Computed values

amorphous InGaZnO$_{4}$ with 6.9 OH groups/nm², surface O atom (bonded to H and Ga, and to Ta of the adsorbate; donating an H bond to O; 0.5 Å below the adsorbate-free surface's top heavy atom) beside intact adsorbed Ta(NMe2)5, adsorbed at a surface density of 0.86 × 10¹⁴ per cm² by r2SCAN+rVV10 (remark: one small patch, and a learned potential made the glass; the surface is metastable, as it has a lower form; at best metastable, as a reacted form is lower) -> bond length O-H 0.97 Å, bond length O-Ga 1.99 Å, bond length O-Ta (to the adsorbate) 2.11 Å, hydrogen-bond length from H to its acceptor (donated to O) 2.02 Å
amorphous mixed oxide of indium, gallium and zinc in the atomic proportions 1:1:2, O atom (bonded to 1 In and 2 Ga; 3.42 Å from the defect) at an O vacancy (charge +2; the missing O was bonded to 1 In, 1 Ga and 2 Zn; nearest metals Zn at 2.4 Å, In at 2.4 Å, Zn at 2.6 Å, Ga at 2.8 Å and Ga at 3.6 Å) by HSE06 on r2SCAN geometries (remark: such values missed their lab check; a learned potential made the glass; includes a lasting rearrangement of the glass) -> quadrupole coupling C_Q of ¹⁷O 4.65 MHz
polar orthorhombic (Pca21) HfO2 with Gd on 6.25% of the cation sites and Ta on 6.25% of the cation sites, stress-free, one quasi-random Hf28Gd2Ta2O64 cell, uniform polarization reversal with the polar and spacer layers swapping roles by LDA (remark: not checked against measurements; another path to the same state is lower) -> switching barrier 123.9 meV per formula unit
gas-phase Mo(CO)(PF$_{3}$) fragmentation yielding Mo(CO) and PF$_{3}$ by PBE0-D3(BJ)//ωB97X-D3(BJ) (remark: not checked against measurements; a ground state's spin is unsure) -> bond dissociation energy at 0 K 1.56 eV
amorphous mixed oxide of indium, gallium and zinc in the atomic proportions 1:3:6, O vacancy (charge +1; the missing O was bonded to 1 Ga and 3 Zn; nearest metals Zn at 1.7 Å, Zn at 1.9 Å, Zn at 2.2 Å, Zn at 2.9 Å and Ga at 2.9 Å) by r2SCAN (remark: not checked against measurements; a learned potential made the glass; this form is never the stable one in HSE06) -> standard deviation of the whole ESR pattern from In, Ga and H hyperfine splittings 5.4 mT, standard deviation of the whole ESR pattern from In, Ga and H hyperfine splittings (without the nucleus that adds most) 4.8 mT, participation ratio of the spin (as a share of a cell of about 150 atoms) 0.085
parallel bilayer of GaS on H-MoTe2 in AbA BccB stacking, stacking sequence read from the bottom up, capital letters denote anions, lattice-matched by strain by optB86b-vdW (remark: not checked against measurements; sensitive to the choice of valence shells) -> interlayer spacing between the facing atomic planes 3.283 Å
cobalt monosilicide (CoSi) (space group P2$_{1}$3), unsupported (111) film with a thickness of 1.27 nm, made, asymmetric slab of 20 atomic layers, Co-terminated top surface cut 0.71 Å above the next Si layer by r2SCAN (remark: magnetic here, unlike the bulk, perhaps spuriously) -> relaxed interlayer spacing (layers 1 and 2 from the top) 0.479 Å, relaxed interlayer spacing (layers 2 and 3 from the top) 0.734 Å, relaxed interlayer spacing (layers 3 and 4 from the top) 0.936 Å
Cl_Zr defect 4.6 Å beneath the Si-terminated (021) surface of ZrSi$_{2}$, axes c < a < b, Cl relaxes off the site by rev-vdW-DF2 -> height of Cl above the clean surface's top atoms -3.83 Å, displacement of Cl from the lattice site 1.02 Å, distance from Cl to the nearest Si 2.42 Å, Bader charge of Cl -0.75 e, largest displacement of a host atom 0.95 Å
α-aluminum oxide, Au interstitial (Au$_{\mathrm{i}}$), spin state with total moment 0 μB for defect charge +1 and 1 μB for defect charge 0, metastable form of the defect at charge 0 by HSE06 (remark: one charge is never the lowest (negative U); it has rearranged away from the named sites) -> transition level above valence band (+1/0) 7.23 eV, transition level below conduction band (+1/0) 0.88 eV
gas-phase dissociative ionization e⁻ + AcOnBu → CH3C(O)OCH2 + nPr⁺ (rearranged) + 2 e⁻, parent molecule: butyl acetate by B2GP-PLYP-D3(BJ)//ωB97X-D3(BJ) (remark: this method's mean absolute error is over its lab check's limit; a structure keeps a stray imaginary mode) -> thermochemical threshold energy at 0 K 10.85 eV
amorphous oxide of In and Zn in the atomic ratio 2:1, O atom (neighbours In at 2.11 Å (which has 4 O), In at 2.16 Å (6 O), In at 2.17 Å (5 O), In at 2.33 Å (6 O); 2.71 Å from the defect) at interstitial H (charge -1; as H on metal; nearest metals In at 1.8 Å, In at 2.1 Å, In at 2.7 Å, Zn at 3.1 Å and Zn at 3.4 Å) by r2SCAN (remark: such values missed their lab check; a learned potential made the glass; usually not the lowest form at this charge) -> quadrupole coupling C_Q of ¹⁷O 2.15 MHz, field-gradient asymmetry η 0.44
slab model of the antipolar orthorhombic Pbca HfO$_{2}$ (100) surface (free-standing, 6 cation layers), indexing cell 10.0 Å × 5.2 Å × 5.0 Å, HCl uptake of 2 per 26 Å² per side by r2SCAN+rVV10 (remark: not checked against measurements; sensitive to the arrangement of H) -> magnitude of the difference between its faces' vacuum levels 0.00 eV, change in ionisation energy from the bare film (from the bulk band edge, mean of both faces) 0.90 eV
gas-phase reaction Mo(NMe2)6 → Mo(NMe2)5 + NMe2 by a collision-limit estimate on r2SCAN-D4//PBE0-D3(BJ) (remark: not checked against measurements) -> log10 of an upper bound on the high-pressure rate constant in s⁻¹ (200 °C) 1.8, log10 of an upper bound on the high-pressure rate constant in s⁻¹ (300 °C) 5.3, log10 of an upper bound on the high-pressure rate constant in s⁻¹ (400 °C) 7.7
amorphous In-Ga-Zn oxide (In:Ga:Zn = 5:1:6), O atom (bonded to 4 In; 3.92 Å from the defect) at an O vacancy holding one H (charge -1; as H on metal; the missing O was bonded to 2 In and 2 Zn; nearest metals Zn at 1.9 Å, In at 2.1 Å, In at 2.1 Å, Zn at 2.5 Å and In at 3.2 Å) by HSE06 on r2SCAN geometries (remark: such values missed their lab check; a learned potential made the glass; it may ionize in a larger cell; metals trap two of the electrons, and in HSE06 such forms are almost never as stable as charge +1) -> quadrupole coupling C_Q of ¹⁷O -1.75 MHz
(100) silicon with a 2×1 dimer reconstruction and every dimer atom singly Cl-terminated, etch step (*Si)2(*SiCl)Si• + NF3(g) → (*Si)2(*SiCl)SiF + NF2(g) (the dangling bond taking F from NF3), A$_{cell}$ = 1.18 nm² by HSE06-D3(BJ)//r2SCAN+rVV10 (remark: its k-points omit Γ, so the gap may be too wide) -> lowest unoccupied level of the slab (after the step, with any gaseous product gone, relative to vacuum) -4.66 eV
monoclinic zirconium dioxide, missing Zr atom (V$_{\mathrm{Zr}}$), spin state with total moment 1 μB for defect charge -1 and 0 μB for defect charge -2, metastable form of the defect at charge -1 by DD-r2SCAN + one-dimensional multiphonon theory with HSE06 coupling (remark: one charge is never the lowest (negative U); the host also self-traps holes; from an extrapolated curve; near or past the s-wave limit, so it only shows fast capture; such values missed their lab check badly, and real capture can be far faster) -> direct multiphonon capture cross-section at 300 K (hole capture at charge -2) 2e-15 cm²